Calculated properties

crystal & symmetry & method & theoretical direct band gap [eV] \\
\hline
orthorhombic Li$_2$GeS$_3$ & Cmc2$_1$, #36 & r²SCAN & 3.01 \\
triclinic BiYCaSrO$_6$ & P-1, #2 & HSE06 & 4.05 \\